First-principles data

* Pt8In2P (Cmmm), Sn substituting for In, 1 in 6: HISS density of states within about 0.4 eV of the Fermi level 0.288 states/eV per atom
* monoclinic Hf2VSe3Te3 (#8): r2SCAN+D3(BJ) volume 26.6 Å³/atom
* orthorhombic Sc3InGa2N6 (#38), In_Sc^0 (site 3 of 3), relative to the pure elements, supercell of 24 atoms: DFT (LDA) (remark: doubtful: it includes the strain energy of another functional's geometry) formation energy 4.37 eV
* KBrF6 (R-3m), (11-20) surface, 7.7 Å film: DFT (r2SCAN) electron affinity 4.46 eV
* Pt5Se9Te (P3m1), neutral Te interstitial, 45-atom cell: rVV10 density of states within about 0.4 eV of the Fermi level 0.305 states/eV per atom
* tetragonal LaY5Al4 (#123): r2SCAN+rVV10 volume 25.6 Å³/atom
* tetragonal CaCoSb2 (#129), Au_Co, 1 in every 8 substituted: DFT (r2SCAN) (remark: doubtful) density of states within about 0.4 eV of the Fermi level 0.484 states/eV per atom, net spin moment of the cell 8.168 μB
* trigonal W2V2S5Se3 (#156), F_i^0, relative to the pure elements, supercell of 36 atoms: r2SCAN+D3(BJ) formation energy -1.58 eV
* tetragonal ZrPd5In4 (#123): PET-OMat-S (machine-learned potential) shear modulus (Hill average) 25.73 GPa, Young's modulus (Hill average) 71.12 GPa, elastic constant C11 115.9 GPa, elastic constant C12 95.57 GPa, elastic constant C13 88.11 GPa, elastic constant C33 126.9 GPa
* monoclinic Cu11Ga3 (#6), Si_Ga (site 1 of 2), 1 in every 6 substituted: DFT (r2SCAN) substitution energy 0.16 eV
* orthorhombic CsH2I (#59), (100) surface, 10.8 Å thick film: PET-OMat-S (machine-learned potential) surface energy 0.10 J/m2
* CoPtNi3 (R3m): EAM (force field) bulk modulus 180 GPa